Simulation summary

DFT-PBEsol gives monoclinic Ge2BiSbTe5 (Cm) an average distance between Bi and its 6 nearest neighbours of 3.086 Å and an average distance between Sb and its 6 nearest neighbours of 3.051 Å.